First-principles data

DFT (PBEsol) run on Ba2Zn4Ga3Si (space group P-4m2, #115), neutral missing Ga atom (5-fold site), 30-atom cell finished: density of states within about 0.4 eV of the Fermi level = 0.460 states/eV per atom
SCAN run on ZrNi4Ga (space group F-43m, #216), neutral missing Ga atom, 24-atom cell finished: density of states within about 0.4 eV of the Fermi level = 0.790 states/eV per atom
DFT (PBEsol) run on rocksalt ScS (space group Fm-3m, #225), Cr on the Sc site, 1 in 16 (remark: doubtful: two programs disagree under PBEsol) finished: density of states within about 0.4 eV of the Fermi level = 0.543 states/eV per atom, net spin moment of the cell = 4.029 μB, largest spin moment on one atom = 3.635 μB
DFT (PBEsol) run on MoCo3Si4 (space group R3, #146) finished: density of states within about 0.4 eV of the Fermi level = 0.750 states/eV per atom
r²SCAN+D3(BJ) run on SnGeIn4Se8 (space group R3m, #160), neutral missing Se atom (next to 3 In and 1 Sn), 28-atom cell finished: density of states within about 0.4 eV of the Fermi level = 0.071 states/eV per atom
r2SCAN meta-GGA run on La3Zn2Sn2 (space group Immm, #71) finished: density of states within about 0.4 eV of the Fermi level = 0.765 states/eV per atom
DFT-LDA run on Ta2Si (space group I4/mcm, #140), Be on the Si site, 25% Be finished: density of states within about 0.4 eV of the Fermi level = 0.528 states/eV per atom
DFT (PBEsol) run on Ba2Zn3In4Ga (space group C222, #21), Sn on the In site (site 2 of 3), 1 in 12 finished: density of states within about 0.4 eV of the Fermi level = 0.372 states/eV per atom